First-principles data

| Crystal | Symmetry | Case | Theory | max. atomic spin moment m_s [μ_B] |
|---|---|---|---|---|
| AuCoO2 | R-3m | (11-20) slab, film thickness 12.9 Å | DFT (PBEsol) | 1.564 |